Calculations on a neutral Cd-on-Zn antisite (site 1 of 3) in Cd4HgZn3Se8 [Cm] (32-atom cell) with DFT (PBEsol) yield a calculated largest energy gap near the Fermi level of 0.338 eV and a calculated HOMO-LUMO gap of 0.338 eV. With r2SCAN+SOC, we obtain for Mo substituting for Ta (site 2 of 4) in Ta4Nb4AsP7 [Cm] (1 in 8) a density of states within about 0.4 eV of the Fermi energy of 0.249 states/eV per atom. Calculations on the (100) surface of NiAu2CuSn2 [Immm] (7.9 Å film) with r2SCAN meta-GGA yield a calculated VBM–CBM gap of 0.0 eV. Calculations on gallium replacing germanium in monoclinic Ge1 Na2 S3 [P21/c, No. 14] (25% Ga) with r2SCAN meta-GGA yield a total magnetic moment per cell of 0.944 μ_B and a maximum local spin moment of 0.309 μ_B. Calculations on bismuth replacing tellurium (site 3 of 3) in trigonal ordered Mg0.5Zn0.5S0.625Te0.375 [P3m1, No. 156] (1 in 9) with r2SCAN meta-GGA (remark: doubtful: the moment doesn't fit the electron count, so bands are partly filled on this k-mesh) yield a total magnetic moment per cell of 0.750 μ_B and a maximum local spin moment of 0.182 μ_B. Calculations on monoclinic Rh1 S4 Sb3 Se4 [C2/m, No. 12] with HSE06+D3(BJ) yield a calculated VBM–CBM gap of 0.0 eV. With HSE06+D3, we obtain for monoclinic Hf1 Pt1 S8 Ti1 Zr1 [P2/m, No. 10] (remark: doubtful: the cell and its end members may not have kept one structure) a ΔH_mix relative to Zr2TiPtS8 (P2/m) and Hf2TiPtS8 (P2/m) of 0.392 meV/atom. Calculations on europium replacing yttrium in perovskite YTiO3 (1 in 8) with DFT (PBEsol) yield a lattice constant a of 5.624 Å, a cell length b of 7.608 Å, a c of 5.289 Å, an average distance from the impurity site to the 8 nearest atoms of 2.529 Å and a volume change per atom of 0.461 %.